DFT results

Compound & Symmetry & Case & Method & Remark & VBM depth below vacuum [eV] \\
\hline
CdCN2 & I-42d & (110) surface, 13.8 Å film & hybrid DFT (HSE06) & - & 6.7 \\
Pb2SnSeTe2 & P3m1 & (11-20) surface, 11.1 Å film & optB86b-vdW & - & 4.8 \\
Mo$_{2}$RuTe$_{4}$ & P$\bar{1}$, triclinic & (100) surface, 13.8 Å slab & DFT (PBEsol) & - & 4.5 \\
Hf2RuPdBi2 & I-42d & (010) surface, 9.0 Å film & HISS+SOC & - & 4.0 \\
LiCaAs & - & (001) film, about 8 Å thick & PBEsol+D3 & - & 2.7 \\
Mg$_{3}$BN$_{3}$ (magnesium boronitride) & P4/mmm, tetragonal & (110) surface, 10.9 Å slab & TPSS & - & 3.7 \\
Ag$_{2}$SnTe$_{3}$ & Cmc2$_{1}$, orthorhombic & (100) surface, 20.2 Å slab & r2SCAN+D3(BJ) & - & 4.9 \\
ZrSnS2Se2 & Pmn21 & sheet, 3 layers & DFT-LDA & doubtful & 6.4 \\
YInO$_{3}$ (yttrium indate) & Pnma, orthorhombic & (001) surface, 8.2 Å slab & DFT-LDA & - & 6.3 \\
Cs$_{4}$RuO$_{4}$ & C2/m, monoclinic & (010) surface, 9.9 Å slab & hybrid DFT (HSE06) & - & 3.7 \\
SiSn & P$\bar{3}$m1, trigonal & (10$\bar{1}$0) surface, slab thickness 7.3 Å, H-passivated & DFT (r2SCAN) & - & 4.7 \\
Sr$_{5}$CaO$_{6}$ & C2/m, monoclinic & (010) surface, 10.8 Å slab & hybrid DFT (HSE06) & - & 3.8 \\